Calculated properties

amorphous SiO₂ with a surface OH density of 4.1 nm⁻², reaction O-H* + SiMe2Cl2 → O-SiMe2Cl* + HCl (first ligand exchange), 1.45 nm² cell
functional: transition-state theory on rev-vdW-DF2//r²SCAN+rVV10
remark: r2SCAN+rVV10 missed its lab check on barriers; one patch of a glass that a learned potential made
log10 of the rate of crossing the barrier in s⁻¹ (from the gas at 1 Torr, per free site, 100 °C): -7.0
log10 of the rate of crossing the barrier in s⁻¹ (from the gas at 1 Torr, per free site, 200 °C): -5.4
log10 of the rate of crossing the barrier in s⁻¹ (from the gas at 1 Torr, per free site, 300 °C): -4.4
log10 of the rate of crossing the barrier in s⁻¹ (from the gas at 1 Torr, per free site, 400 °C): -3.7
log10 of the rate constant of crossing the barrier in s⁻¹ (from the adsorbed state, 100 °C): -5.5
log10 of the rate constant of crossing the barrier in s⁻¹ (from the adsorbed state, 200 °C): -1.9